Relaxed structures from a DFT study of the As vacancy at the As core of the Lomer edge dislocation in GaAs (F-43m)

They can include metastable forms and reference structures, such as a clean host or a free molecule. Learned potentials proposed many of the starting structures, and made any amorphous part.

The defect in the dipole's cell (As279Ga280, charge -3), relaxed in r2SCAN:
559
Lattice="19.9079 -20.1493 -2.0116 19.9108 20.1493 1.9971 0 0 16.0337" pbc="T T T"
Ga 19.959 -17.992 0.003
As 22.06 -16.555 -0.007
As 18.122 -16.456 -0.023
Ga 24.441 -12.28 -0.006
Ga 16.547 -12.156 -0.012
Ga 20.454 -12.24 -0.012
Ga 12.633 -11.996 -0.012
As 26.517 -10.884 -0.003
As 18.533 -10.757 -0.011
As 22.465 -10.803 -0.009
As 10.619 -10.681 -0.012
As 14.639 -10.686 -0.015
Ga 8.629 -6.679 -0.009
Ga 12.597 -6.681 -0.011
Ga 16.499 -6.57 -0.011
Ga 20.373 -6.477 -0.01
Ga 24.392 -6.463 -0.008
Ga 28.486 -6.378 -0.003
Ga 32.573 -6.35 0.017
As 10.613 -5.367 -0.008
As 6.724 -5.226 -0.005
As 14.503 -5.229 -0.009
As 18.355 -5.04 -0.009
As 22.321 -5.028 -0.007
As 26.362 -4.973 0
As 30.503 -4.855 0.044
Ga 9.396 -1.239 -0.006
Ga 11.831 -1.241 -0.006
Ga 5.545 -0.821 0.001
Ga 15.678 -0.823 -0.006
Ga 1.525 -0.734 0.008
Ga 19.696 -0.741 -0.006
Ga 23.74 -0.696 -0.005
Ga 37.281 -0.689 0.02
Ga 27.844 -0.622 0.005
As 34.672 -4.931 0.071
Ga 33.223 -0.54 0.089
Ga 32.717 -2.118 1.88
As 19.57 -19.39 2.001
Ga 18.318 -15.074 1.994
Ga 22.269 -15.134 1.998
As 20.35 -13.651 1.996
As 24.357 -13.731 1.999
As 16.472 -13.529 1.991
Ga 18.535 -9.366 1.994
Ga 22.467 -9.36 1.997
Ga 26.513 -9.389 2.002
Ga 30.529 -9.394 2.006
Ga 10.615 -9.339 1.992
Ga 14.628 -9.342 1.99
As 8.606 -8.02 1.996
As 12.625 -8.022 1.993
As 16.579 -7.937 1.993
As 20.473 -7.901 1.995
As 24.472 -7.924 1.999
As 28.512 -7.877 2.009
Ga 10.614 -4.033 1.996
Ga 6.841 -3.862 1.999
Ga 14.386 -3.866 1.996
Ga 18.158 -3.626 1.996
Ga 22.124 -3.594 1.997
Ga 26.208 -3.507 2.004
As 8.791 -2.515 1.998
As 12.439 -2.517 1.998
As 5.12 -2.214 2.005
As 16.107 -2.215 1.998
As 20.041 -2.148 1.998
As 24.04 -2.117 2
As 36.986 -2.099 2.031
As 28.173 -2.024 2.014
Ga 8.187 1.911 2.005
Ga 13.048 1.911 2.002
Ga 4.062 2.105 2.006
Ga 17.18 2.099 2
Ga 21.196 2.148 1.999
Ga 25.139 2.206 2.002
Ga 28.81 2.674 1.993
As 10.621 3.107 2.006
As 6.251 3.471 2.006
As 14.992 3.466 2.005
As 19.098 3.585 2.002
As 23.072 3.639 1.998
As 26.784 3.93 1.985
As 34.28 3.902 1.98
As 30.569 4.245 1.991
Ga 8.608 7.722 2.008
Ga 12.636 7.722 2.01
Ga 16.707 7.868 2.008
Ga 20.7 7.902 2.002
Ga 24.597 8.005 1.992
Ga 28.517 8.156 1.986
As 10.62 9.242 2.014
As 14.631 9.266 2.014
As 18.687 9.337 2.008
As 22.61 9.396 1.997
As 26.509 9.464 1.989
Ga 24.636 13.586 1.993
Ga 16.727 13.709 2.026
Ga 20.752 13.684 2.005
As 18.807 15.134 2.017
As 22.778 15.111 2
Ga 34.765 -3.439 2.14
Ga 30.51 -3.292 2.059
Ga 36.008 2.242 2.051
Ga 32.271 2.585 2.107
As 31.842 0.958 3.905
Ga 19.959 -17.993 3.996
As 22.059 -16.555 4.003
As 18.112 -16.47 4.005
Ga 24.441 -12.28 4.004
Ga 16.547 -12.156 3.992
Ga 20.453 -12.24 4.003
Ga 12.634 -11.995 3.985
As 26.516 -10.884 4.006
As 18.532 -10.757 3.998
As 22.464 -10.803 4.003
As 10.619 -10.68 3.995
As 14.64 -10.686 3.994
Ga 8.629 -6.677 4
Ga 12.597 -6.679 3.997
Ga 16.499 -6.568 3.998
Ga 20.374 -6.476 4
Ga 24.394 -6.46 4.005
Ga 28.488 -6.383 4.026
Ga 32.566 -6.362 4.013
As 10.614 -5.365 4.001
As 6.724 -5.225 4.003
As 14.503 -5.227 4
As 18.355 -5.039 4
As 22.321 -5.028 4.001
As 26.363 -4.975 4.005
As 30.492 -4.877 4.025
Ga 9.398 -1.239 4.003
Ga 11.832 -1.242 4.003
Ga 5.553 -0.819 4.009
Ga 15.675 -0.822 4.003
Ga 1.54 -0.726 4.012
Ga 19.689 -0.74 4.003
Ga 23.727 -0.693 4.003
Ga 27.841 -0.592 4.009
Ga 37.258 -0.612 4
As 7.755 0.53 4.009
As 13.478 0.528 4.006
As 3.689 0.702 4.011
As 17.55 0.695 4.005
As 21.579 0.747 4.003
As 25.614 0.816 4.002
As 35.402 0.895 3.969
As 29.345 1.323 3.957
Ga 10.622 4.636 4.011
Ga 6.412 4.915 4.011
Ga 14.831 4.911 4.01
Ga 18.884 5.01 4.007
Ga 22.853 5.054 4.002
Ga 26.686 5.298 3.989
Ga 34.373 5.266 3.982
Ga 30.532 5.548 3.983
As 8.589 6.216 4.013
As 12.654 6.214 4.014
As 16.795 6.412 4.012
As 20.814 6.477 4.006
As 24.67 6.628 3.995
As 28.527 6.825 3.99
As 32.542 6.82 3.984
Ga 14.634 10.765 4.019
Ga 18.676 10.788 4.011
Ga 22.604 10.793 4.001
Ga 26.514 10.811 3.993
As 16.672 12.223 4.022
As 24.563 12.214 3.998
As 12.628 12.274 4.022
As 20.664 12.252 4.008
Ga 22.974 16.53 4.003
Ga 18.989 16.582 4.02
As 21.095 18.008 4.009
As 34.703 -5.013 4.056
As 32.764 -1.971 5.773
Ga 32.288 2.501 5.795
Ga 35.996 2.214 5.91
Ga 28.82 2.655 5.942
As 30.602 4.197 5.946
As 19.534 -19.4 5.997
Ga 18.308 -15.086 6.006
Ga 22.263 -15.138 6.007
As 20.341 -13.658 6.009
As 24.352 -13.734 6.009
As 16.464 -13.539 5.99
Ga 18.534 -9.364 6.001
Ga 22.466 -9.36 6.007
Ga 26.507 -9.399 6.016
Ga 10.616 -9.337 5.997
Ga 14.628 -9.339 5.996
As 8.606 -8.019 6.003
As 12.625 -8.019 6.001
As 16.579 -7.936 6.002
As 20.473 -7.9 6.004
As 24.472 -7.926 6.008
As 28.506 -7.893 6.022
Ga 10.612 -4.032 6.005
Ga 6.836 -3.862 6.008
Ga 14.387 -3.866 6.005
Ga 18.164 -3.625 6.004
Ga 22.141 -3.593 6.004
Ga 26.26 -3.5 6
Ga 34.697 -3.488 6.022
Ga 30.686 -3.385 6.042
As 8.788 -2.514 6.007
As 12.438 -2.517 6.008
As 5.112 -2.215 6.011
As 16.11 -2.215 6.006
As 20.05 -2.149 6.006
As 24.066 -2.119 6.003
As 36.935 -2.108 5.981
As 28.26 -2.035 5.994
Ga 8.186 1.911 6.014
Ga 13.048 1.912 6.011
Ga 4.061 2.104 6.015
Ga 17.181 2.1 6.01
Ga 21.197 2.148 6.007
Ga 25.139 2.205 5.998
As 10.621 3.107 6.015
As 6.25 3.471 6.015
As 14.993 3.466 6.013
As 19.099 3.585 6.011
As 23.074 3.639 6.006
As 26.794 3.92 5.986
As 34.269 3.874 5.967
Ga 8.608 7.723 6.019
Ga 12.635 7.723 6.019
Ga 16.707 7.869 6.017
Ga 20.7 7.902 6.01
Ga 24.597 8.005 5.999
Ga 28.516 8.159 5.99
As 10.62 9.243 6.022
As 14.63 9.265 6.022
As 18.687 9.337 6.016
As 22.61 9.396 6.005
As 26.508 9.465 5.998
Ga 24.637 13.588 6.001
Ga 16.751 13.669 6.044
Ga 20.756 13.683 6.012
As 18.808 15.124 6.015
As 22.78 15.112 6.006
Ga 33.151 -0.737 7.87
As 35.391 0.825 7.936
As 31.789 1.315 7.938
Ga 30.555 5.515 7.942
Ga 19.931 -18.009 8.003
As 22.036 -16.565 8.009
As 18.058 -16.516 7.997
Ga 24.436 -12.284 8.015
Ga 16.541 -12.157 7.989
Ga 20.45 -12.242 8.01
Ga 12.632 -11.995 7.988
As 26.512 -10.89 8.019
As 18.529 -10.76 8.002
As 22.461 -10.805 8.011
As 10.618 -10.681 7.998
As 14.637 -10.685 7.998
Ga 8.628 -6.678 8.008
Ga 12.597 -6.679 8.006
Ga 16.5 -6.567 8.006
Ga 20.375 -6.475 8.008
Ga 24.397 -6.46 8.009
Ga 28.48 -6.391 8.026
Ga 32.577 -6.387 8.034
As 10.613 -5.365 8.009
As 6.723 -5.225 8.012
As 14.503 -5.228 8.009
As 18.357 -5.039 8.008
As 22.324 -5.028 8.009
As 26.37 -4.972 8.006
As 34.678 -4.982 8.023
As 30.517 -4.892 8.031
Ga 9.395 -1.238 8.011
Ga 11.83 -1.24 8.012
Ga 5.54 -0.821 8.015
Ga 15.679 -0.822 8.011
Ga 1.515 -0.738 8.012
Ga 19.698 -0.742 8.01
Ga 23.744 -0.698 8.005
Ga 37.268 -0.697 7.978
Ga 27.848 -0.636 7.982
As 7.746 0.528 8.016
As 13.48 0.527 8.014
As 3.669 0.697 8.016
As 17.555 0.694 8.012
As 21.591 0.745 8.01
As 25.633 0.817 8.004
As 29.3 1.336 7.968
Ga 10.621 4.636 8.021
Ga 6.408 4.913 8.02
Ga 14.832 4.911 8.018
Ga 18.886 5.009 8.015
Ga 22.855 5.053 8.009
Ga 26.691 5.292 7.986
Ga 34.36 5.258 7.956
As 8.586 6.214 8.022
As 12.654 6.213 8.022
As 16.796 6.411 8.02
As 20.816 6.477 8.015
As 24.675 6.625 8.001
As 28.546 6.802 7.977
As 32.54 6.819 7.983
Ga 10.622 10.749 8.031
Ga 14.634 10.758 8.03
Ga 18.685 10.775 8.029
Ga 22.606 10.792 8.01
Ga 26.512 10.815 7.999
As 16.682 12.201 8.041
As 20.665 12.25 8.015
As 24.562 12.217 8.005
As 12.627 12.269 8.029
Ga 22.961 16.53 8.01
Ga 18.957 16.579 8.008
As 21.074 18.004 8.007
As 19.536 -19.402 10.016
Ga 18.291 -15.103 9.999
Ga 22.254 -15.144 10.013
As 20.329 -13.669 10.007
As 24.345 -13.74 10.016
As 16.475 -13.522 9.999
Ga 18.531 -9.367 10.007
Ga 22.467 -9.358 10.012
Ga 26.509 -9.397 10.023
Ga 10.614 -9.342 10.005
Ga 14.626 -9.343 10.004
As 8.606 -8.022 10.011
As 12.623 -8.023 10.008
As 16.577 -7.938 10.009
As 20.472 -7.902 10.011
As 24.474 -7.923 10.014
As 28.512 -7.887 10.029
Ga 10.612 -4.032 10.014
Ga 6.837 -3.862 10.016
Ga 14.387 -3.865 10.014
Ga 18.166 -3.625 10.013
Ga 22.145 -3.594 10.013
Ga 26.25 -3.519 10.011
Ga 34.804 -3.533 10.026
Ga 30.559 -3.388 10.022
As 8.788 -2.514 10.015
As 12.438 -2.516 10.016
As 5.111 -2.216 10.02
As 16.112 -2.216 10.015
As 20.054 -2.149 10.014
As 24.072 -2.118 10.012
As 36.966 -2.112 10.006
As 28.245 -2.026 10.008
As 32.816 -2.029 9.989
Ga 8.177 1.909 10.021
Ga 13.048 1.911 10.019
Ga 4.043 2.098 10.021
Ga 17.182 2.099 10.017
Ga 21.199 2.145 10.014
Ga 25.14 2.201 10.006
Ga 35.902 2.166 9.958
Ga 32.264 2.642 9.951
Ga 28.802 2.663 9.973
As 10.617 3.105 10.023
As 6.238 3.468 10.022
As 14.993 3.465 10.022
As 19.1 3.584 10.019
As 23.074 3.637 10.014
As 26.781 3.928 9.996
As 34.279 3.916 9.983
As 30.538 4.259 9.975
Ga 8.606 7.718 10.028
Ga 12.635 7.718 10.03
Ga 16.709 7.866 10.026
Ga 20.704 7.897 10.022
Ga 24.6 8.003 10.004
Ga 28.52 8.151 9.976
As 10.619 9.237 10.032
As 14.631 9.261 10.032
As 18.692 9.33 10.032
As 22.612 9.394 10.013
As 26.512 9.46 9.995
Ga 24.636 13.586 10.011
Ga 16.744 13.686 10.033
Ga 20.754 13.683 10.016
As 18.806 15.13 10.015
As 22.778 15.111 10.014
Ga 19.937 -18.006 12.026
As 22.04 -16.563 12.019
As 18.076 -16.496 12.008
Ga 24.436 -12.285 12.018
Ga 16.543 -12.155 12.011
Ga 20.45 -12.243 12.007
Ga 12.631 -11.994 12.006
As 26.512 -10.891 12.023
As 18.53 -10.759 12.012
As 22.461 -10.805 12.012
As 10.617 -10.682 12.01
As 14.637 -10.685 12.008
Ga 8.629 -6.68 12.016
Ga 12.597 -6.681 12.013
Ga 16.5 -6.569 12.014
Ga 20.375 -6.476 12.015
Ga 24.395 -6.463 12.019
Ga 28.484 -6.382 12.031
Ga 32.581 -6.382 12.037
As 10.613 -5.367 12.017
As 6.724 -5.226 12.019
As 14.503 -5.229 12.016
As 18.357 -5.04 12.016
As 22.325 -5.028 12.018
As 26.37 -4.972 12.022
As 30.53 -4.862 12.042
Ga 9.394 -1.238 12.02
Ga 11.83 -1.24 12.02
Ga 5.539 -0.822 12.025
Ga 15.68 -0.823 12.02
Ga 1.517 -0.741 12.028
Ga 19.7 -0.743 12.019
Ga 23.745 -0.7 12.017
Ga 37.29 -0.706 12.02
Ga 27.845 -0.633 12.017
Ga 33.212 -0.646 12.012
As 7.744 0.527 12.025
As 13.48 0.527 12.022
As 3.667 0.696 12.027
As 17.557 0.693 12.021
As 21.593 0.744 12.019
As 25.634 0.819 12.017
As 35.413 0.824 12.004
As 29.288 1.346 11.994
As 31.774 1.343 11.986
Ga 10.619 4.633 12.029
Ga 6.403 4.91 12.027
Ga 14.831 4.909 12.027
Ga 18.885 5.008 12.024
Ga 22.855 5.051 12.019
Ga 26.686 5.298 12.002
Ga 34.375 5.29 11.986
Ga 30.525 5.572 11.973
As 8.584 6.21 12.03
As 12.653 6.21 12.032
As 16.796 6.41 12.03
As 20.816 6.475 12.026
As 24.67 6.628 12.01
As 28.517 6.837 11.991
As 32.538 6.83 11.992
Ga 10.622 10.743 12.039
Ga 14.64 10.754 12.039
Ga 18.679 10.786 12.033
Ga 22.606 10.792 12.016
Ga 26.518 10.803 12.006
As 16.673 12.221 12.04
As 24.567 12.21 12.012
As 12.632 12.26 12.046
As 20.665 12.253 12.022
Ga 22.963 16.527 12.018
Ga 18.982 16.56 12.022
As 21.077 18.004 12.018
As 34.681 -4.969 12.051
As 19.545 -19.396 14.034
Ga 18.315 -15.075 14.007
Ga 22.264 -15.138 14.022
As 20.347 -13.652 14.012
As 24.353 -13.735 14.023
As 16.472 -13.526 14.015
Ga 18.533 -9.366 14.017
Ga 22.465 -9.362 14.018
Ga 26.508 -9.396 14.024
Ga 10.615 -9.342 14.017
Ga 14.627 -9.344 14.015
As 8.606 -8.022 14.02
As 12.624 -8.023 14.017
As 16.578 -7.939 14.017
As 20.473 -7.902 14.019
As 24.471 -7.926 14.022
As 28.509 -7.885 14.031
Ga 10.613 -4.033 14.022
Ga 6.837 -3.863 14.024
Ga 14.387 -3.867 14.021
Ga 18.165 -3.626 14.021
Ga 22.142 -3.595 14.023
Ga 26.246 -3.516 14.03
As 8.789 -2.515 14.024
As 12.438 -2.517 14.023
As 5.112 -2.216 14.03
As 16.111 -2.216 14.023
As 20.053 -2.149 14.023
As 24.068 -2.118 14.024
As 36.967 -2.109 14.038
As 28.243 -2.024 14.03
Ga 8.178 1.909 14.03
Ga 13.048 1.91 14.027
Ga 4.047 2.099 14.032
Ga 17.181 2.098 14.026
Ga 21.197 2.146 14.024
Ga 25.137 2.204 14.024
Ga 35.929 2.203 14.022
Ga 28.799 2.675 14.007
Ga 32.254 2.707 13.983
As 10.617 3.105 14.031
As 6.24 3.468 14.031
As 14.993 3.464 14.03
As 19.099 3.583 14.027
As 23.072 3.637 14.024
As 26.775 3.933 14.009
As 34.289 3.939 13.996
As 30.514 4.295 13.984
Ga 8.606 7.718 14.035
Ga 12.636 7.719 14.037
Ga 16.709 7.867 14.035
Ga 20.7 7.902 14.029
Ga 24.597 8.005 14.015
Ga 28.518 8.152 14.011
As 10.62 9.238 14.042
As 14.631 9.263 14.043
As 18.687 9.338 14.037
As 22.61 9.397 14.021
As 26.51 9.461 14.014
Ga 24.638 13.584 14.016
Ga 16.746 13.688 14.046
Ga 20.757 13.68 14.028
As 18.81 15.129 14.033
As 22.779 15.11 14.023
Ga 34.79 -3.512 14.069
Ga 30.568 -3.375 14.059
As 32.819 -1.984 14.062
As 7.749 0.529 16.034
As 13.48 0.527 16.031
As 3.676 0.699 16.037
As 17.554 0.694 16.029
As 21.588 0.746 16.028
As 25.63 0.821 16.028
As 35.447 0.885 16.042
As 29.304 1.353 16.009
As 31.785 1.426 15.993
Ga 10.621 4.634 16.036
Ga 6.409 4.912 16.035
Ga 14.832 4.91 16.035
Ga 18.885 5.009 16.032
Ga 22.854 5.053 16.028
Ga 26.686 5.3 16.018
Ga 34.368 5.279 16.027
Ga 30.543 5.544 16.024
As 8.587 6.212 16.038
As 12.654 6.212 16.04
As 16.796 6.41 16.037
As 20.815 6.477 16.031
As 24.67 6.63 16.02
As 28.533 6.82 16.018
As 32.541 6.829 16.008
Ga 10.622 10.753 16.045
Ga 14.636 10.764 16.046
Ga 18.676 10.791 16.041
Ga 22.604 10.792 16.026
Ga 26.514 10.809 16.018
As 24.563 12.214 16.022
As 20.664 12.254 16.033
Ga 22.965 16.526 16.029
Ga 18.982 16.564 16.042
As 21.08 18.004 16.033
As 16.67 12.23 16.054
As 12.629 12.278 16.059
